First-principles data

According to r²SCAN+U+rVV10, CaMnSnBr₆ in P3̄1c, trigonal has a VBM-referenced center of mass of the occupied Br 4p partial DOS of -2.21 eV. At the r²SCAN+rVV10 level, PbLa₃I₃ in I4₁32, cubic shows a 450 nm reflectance of 23 %, a 550 nm reflectance of 27 %, a 633 nm reflectance of 24 % and a 650 nm reflectance of 23 %.